1. (42-61) twin boundary of MoP with the WC structure: r2SCAN (remark: not checked against measurements) grain boundary formation energy 1.819 J/m2, excess volume per area, ΔV/A 0.30 Å
2. β-Si3N4(0001) with 6.0 × 10¹⁴ cm⁻² OH and 6.0 × 10¹⁴ cm⁻² NH, reaction MoF6 → MoF5* + F* (opening one of the surface's Si-N bonds), A = 1.50 nm² per cell: r²SCAN+rVV10 (remark: this method missed its lab check on barriers; a lower path may exist; includes a surface proton's move; other bonds change too; the slab has a lower form) surface reaction barrier starting from the adsorbed state 2.85 eV
3. TiN(111), with a full layer of O in the places of the next N, and H on one O in three, carrying the product of O-H* + RuCp2 → O-Ru(C5H5)* + CpH, reaction Ru(C5H5)* + H2 → RuH(C5H5)* + H* (with that H on an atom that held the fragment), 0.93 nm² cell: r²SCAN+rVV10 (remark: not checked against measurements) surface reaction barrier starting from the adsorbed state 0.67 eV, apparent activation energy relative to the separated reactants 0.56 eV, reaction energy from the separated reactants to the adsorbed products 0.41 eV
4. adsorbed RuI2 on Ru(0001): optB88-vdW//rev-vdW-DF2 (remark: the same calculation in rev-vdW-DF2 missed its lab check) formation energy, ΔE_form, using solid Ru, HI gas and H2 gas as references -3.25 eV
5. α-AlF3(01-12) (CN = 5 site), ligand transfer F* + SiCl4 → Cl* + SiFCl3, which hands Cl to a top Al atom (originally bonded to 5 F), surface area of 1.92 nm² per cell: ωB97M-V//r²SCAN+rVV10 (remark: not checked against measurements) ΔE_ads before reaction (negative if bound) -0.67 eV, reaction energy to the adsorbed products, referenced to the separated reactants, excluding desorption -0.64 eV
6. the gas-phase dissociative ionization e⁻ + GeCl2(OMe) → GeCl(OMe) + Cl⁺ + 2 e⁻: B2GP-PLYP-D3(BJ)//ωB97X-D3(BJ) (remark: not checked against measurements) 0 K thermochemical threshold energy 14.69 eV
7. amorphous-state HfF4, reaction Hf(hfac)2* + F* + Hhfac(g) → Hf(hfac)3* + HF(g) at a top Hf atom (originally bonded to 6 F), surface area of 1.39 nm² per cell: RPBE//r²SCAN+rVV10 (remark: not checked against measurements; a state may be metastable; crowded by its periodic images; includes a rearrangement of the surface; one site of one small amorphous model) ΔE_rxn for the ligand-uptake step 1.92 eV
8. amorphous Ta2O5 with 4.7 OH per nm², MoCl5 adsorbed on a full inhibitor layer of (dimethylamino)trimethylsilane (bound by SiMe3(NMe2) + H* → SiC3H9* + C2H7N; 3.9 per nm²), 1.27 nm² cell: r²SCAN+rVV10 (remark: one patch of a glass that a learned potential made; the slab has a lower form) minimum Cl(molecule)–H(inhibitor) distance 2.81 Å, elevation of the precursor's Mo above the highest non-hydrogen atom of the undisturbed layer 1.4 Å, adsorbate net charge from Bader analysis -0.02 e
9. aqueous [Mg(HO2)(OH)(H2O)3] complex, trigonal bipyramidal, singlet, ligand bound by 1 O, protonated at O; ligand, in any protonation state: peroxide: ωB97M-V/SMD//B3LYP-D4 with no outer waters highest occupied MO energy -9.213 eV, orbital energy of the possibly diffuse LUMO 0.643 eV, continuum solvation energy -210.0 kJ/mol, μ 10.29 D
10. zirconium-doped wurtzite GaN (18.8% of the cation sites) with 6.25% compensating cation vacancies, no applied stress, one SQS realization with cell contents Ga36Zr9N48: r²SCAN+rVV10 CN_eff(Ga) 4.0, average bond distance of Ga to its bonded neighbors 1.949 Å, CN_eff(Zr) 4.0, average bond distance of Zr to its bonded neighbors 2.081 Å, CN_eff(N) 3.7, average bond distance of N to its bonded neighbors 1.968 Å
11. amorphous SiO2 surface with Si-CH3 species at an areal density of 4.1 nm⁻², C atom (in C11H20O2; bonded to H and 2 C) of reacted 2,2,6,6-tetramethyl-3,5-heptanedione (enol) (turned into C12H23O2 (with CH3 from the slab, on Si)), adsorbate coverage of 0.34 per nm²: HSE06 ΔSCF on r²SCAN+rVV10 geometries (remark: not checked against measurements; one small patch, and a learned potential made the glass; other products may be lower) core-level C 1s binding-energy shift (relative to C bonded to H and 2 C in gaseous Hthd) -1.23 eV
12. LuAlSi (Cmcm), r2SCAN structure, axes a < c < b: HSE06 areal ballistic conductance for transport normal to the (001) plane 0.363 ×10¹⁵ S/m², areal ballistic conductance for transport normal to the (100) plane 0.527 ×10¹⁵ S/m², areal ballistic conductance for transport normal to the (010) plane 0.289 ×10¹⁵ S/m², areal ballistic conductance for transport normal to the (110) plane 0.501 ×10¹⁵ S/m², areal ballistic conductance for transport normal to the (101) plane 0.471 ×10¹⁵ S/m², areal ballistic conductance for transport normal to the (011) plane 0.358 ×10¹⁵ S/m²
13. wurtzite AlN, (0001) film at -1% biaxial strain: PBEsol (remark: the same calculation in r2SCAN+rVV10 missed its lab check) kt2 (electromechanical coupling) 5.7 %
14. single O atom inserted into amorphous W36Si14N50, in one cell, at the highest saddle of the easiest endless path, with nearby atoms W 2.01, W 2.03, W 2.06, Si 2.11, N 2.23 Å away, without zero-point energy: r2SCAN (remark: not checked against measurements; for H in metallic glasses such barriers are mostly above the measured ones; a learned potential made the glass) activation energy of permeability (per atom, from triplet-state O2 gas) -0.54 eV, diffusivity activation energy (Ea) 3.82 eV
15. NiSi(010) (bare, space group Pnma, shortest axis b), full inhibitor layer of butanethiol (bound by BuSH → C4H9S* + H*), in-plane cell area 1.13 nm², areal density of 4.4 molecules/nm²: r²SCAN+rVV10 (remark: the slab has a lower form) maximum gap diameter in the layer after loss of its most weakly bound molecule 1.0 Å, surface coverage θ from the molecules' van der Waals radii 0.97, maximum opening diameter 0.8 Å, mean height of the topmost atoms of the molecules above the surface 7.1 Å
16. V_O defect in the interface region of a-ZrO2 on a-Al2O3, z = 1.7 Å into a-ZrO2 (z = 0 at interface 2), bonding neighbors: 1 Al, 2 Zr, EF = 0 at the a-ZrO2 VBM, O2 molecules as chemical potential reference: HSE06 (remark: one site in one model; not checked against measurements) E_f (q = 0) 6.68 eV
17. HfZrO4 (hafnium zirconate) (P2_1), Na-on-Hf substitution (Na_Hf), ordered alloy: r2SCAN (remark: this charge state isn't settled) Na site-projected magnetic moment inside the PAW augmentation sphere, defect charge +2 0.00 μB, Na site-projected magnetic moment inside the PAW augmentation sphere, defect charge 0 0.00 μB
18. the gas-phase ion-pair formation e⁻ + CuHCl → CuH⁺ + Cl⁻ + e⁻: B2GP-PLYP-D3(BJ)//ωB97X-D3(BJ) (remark: not checked against measurements) 0 K thermochemical threshold energy 8.37 eV
19. HF-modified Si(100) (0.8 HF nm⁻² added to the bare p(2×2) buckled-dimer surface), recoil ejection of H from the surface, momentum imparted along the outward normal to H lying 0.07 Å below the uppermost atom and held to the surface by 1 H-Si bond, 1.18 nm² surface cell at 0 K: r²SCAN molecular dynamics (remark: this method missed its lab check on differences between elements' cohesive energies) threshold recoil energy Eth 3.57 eV, threshold recoil energy normalized to the frozen-atom removal energy 1.03
20. single Pd-for-Sc substitution 2.6 Å under the mixed Al–Sc termination of Al3Sc(111): BEEF-vdW on rescaled rev-vdW-DF2 geometries (remark: the same calculation in rev-vdW-DF2 missed its lab check on pure metals) E_sub (Pd replacing Sc, solid Pd and Sc as references) 0.67 eV, segregation energy relative to the equivalent site 4.9 Å below the surface (negative if this site is favored) -0.57 eV
21. bare Cu(111) surface, full inhibitor layer of N,N-dimethylaniline (bound by PhNMe2 → C8H10N* + ½ H2), in-plane cell area 1.48 nm², areal density of 2.0 molecules/nm²: rev-vdW-DF2//r²SCAN+rVV10 (remark: r2SCAN+rVV10 missed its lab check on layers' densities and losses; the full layer is unfavourable at 200 °C and 100 Pa; this layer may not form) layer-averaged reaction energy per molecule -0.06 eV, ΔE_rxn for re-adsorbing the most weakly bound molecule -0.12 eV
22. Al(CH2)(CH3)Cl + H2O abstraction channel of the gas-phase Al(CH3)2Cl + OH reaction: ωB97X-D3(BJ) q_Al (Hirshfeld, product 1) 0.55 e, new O–H bond length in the second product 0.96 Å, Mayer bond order between the newly bonded O and H atoms in the second product 1.00, Hirshfeld (stockholder) charge on the second product's O atom -0.33 e
23. gas-phase dissociation ScCl2(SMe)⁻ → ScCl2 + SMe⁻: ωB97M-V//ωB97X-D3(BJ) (remark: not checked against measurements; unsure, as CCSD(T) disagrees) energy change on dissociation at 0 K 3.46 eV
24. isolated neutral Pd–Ta diatomic system, zero of energy at infinitely separated atoms, lowest electronic state obtained: scalar-relativistic ωB97M-V (remark: not checked against measurements; lacks spin-orbit coupling, which matters here) pair interaction energy at an interatomic distance of 1.1 Å 141.5 eV, pair interaction energy at an interatomic distance of 1.2 Å 87.02 eV, pair interaction energy at an interatomic distance of 1.3 Å 53.05 eV, pair interaction energy at an interatomic distance of 1.4 Å 31.81 eV, pair interaction energy at an interatomic distance of 1.5 Å 18.56 eV, pair interaction energy at an interatomic distance of 1.6 Å 10.33 eV
25. O-site Cl dopant in amorphous InGaZnO (In/Ga/Zn = 2/1/1), O site with Zn–O = 1.94 Å and In–O = 2.12, 2.14, 2.19 Å before defect formation: r2SCAN (remark: a learned potential made the glass; not checked against measurements; one site in one model; includes a lasting rearrangement of the glass) reaction energy ΔE for V_O (charge 0) + ½Cl2 → filled site (charge +1) with EF at the conduction band minimum (negative if favourable) -2.22 eV, reaction energy ΔE for V_O (charge +2) + ½Cl2 → filled site (charge +1) with EF at the conduction band minimum (negative if favourable) -2.10 eV
26. amorphous In-Zn oxide (In:Zn = 1:1), O atom (bonded to 2 In and 2 Zn; 2.92 Å from the defect) at interstitial H (charge -1; as H on metal; nearest metals Zn at 1.7 Å, In at 1.8 Å, Zn at 2.7 Å, Zn at 2.8 Å and Zn at 2.8 Å): LAK on r²SCAN geometries (remark: such values missed their lab check; a learned potential made the glass; usually not the lowest form at this charge) ¹⁷O C_Q -1.76 MHz
27. ZrSi2 (zirconium disilicide) (Cmcm), (011) facet, outer planes as cut: Si/Zr/Si2/Zr at depths of 0.0/0.2/0.7/1.2 Å, axes: 3.7 × 14.8 × 3.7 Å: optB88-vdW//rev-vdW-DF2 (remark: not checked against measurements; the surface reconstructs far from this termination) work function φ 4.0 eV; vs experimental value: ZrSi2 (Cmcm): work function = 3.8 eV (298 K)
28. F diffusion into the Al/Rh-terminated RhAl(110) surface, 1.3 F atoms/nm², from its most stable site on the surface to that 2.15 to 4.3 Å deep: rev-vdW-DF2 (remark: not checked against measurements; has an imaginary mode, so a lower structure may lie near) overall activation energy (no ZPE) 4.81 eV, zero-point energy (ZPE) contribution to the activation barrier 0.01 eV, attempt frequency ν0 (T = 300 °C) 3e+11 s⁻¹
29. Ta(NH2)F2* + H* → Ta(NH2)F* + HF* on the N-terminated ε-TaN(10-11) surface: harmonic transition-state theory on r²SCAN+rVV10//rev-vdW-DF2 (remark: the same calculation in rev-vdW-DF2 missed its lab check on barriers; freeing the products takes more than this barrier; a reactant or product has no intact minimum) base-10 logarithm of the per-site forward rate constant in s⁻¹ at 200 °C and unit coverages -18.3, base-10 logarithm of the per-site forward rate constant in s⁻¹ at 300 °C and unit coverages -12.8, base-10 logarithm of the per-site forward rate constant in s⁻¹ at 400 °C and unit coverages -8.8
30. antipolar orthorhombic (Pbca) HfO2 with Dy on 18.8% of the cation sites and compensating vacancies on 4.69% of the O sites, stress-free, one quasi-random Hf26Dy6O61 cell: HSE06 on r²SCAN+rVV10 geometries (remark: not checked against measurements; a more distorted form of the stress-free antipolar phase is lower; 4f levels left out) theoretical E_gap (counting any defect levels) 5.6 eV
31. gaseous NbF, name: niobium monofluoride: CCSD(T)//ωB97X-D3(BJ) (remark: not checked against measurements; a ground state's spin is unsure) adiabatic electron affinity 1.05 eV, VDE (anion) 1.07 eV
32. SiOCl(OH)⁺ → SiCl(OH)⁺ + O (gas phase): ωB97M-V//ωB97X-D3(BJ) (remark: not checked against measurements) energy change on dissociation at 0 K 4.38 eV